Calculated properties

At the r2SCAN+rVV10 level, MoSc2Zn (space group P4/mmm) shows a ΔE_f of -0.04 eV atom⁻¹.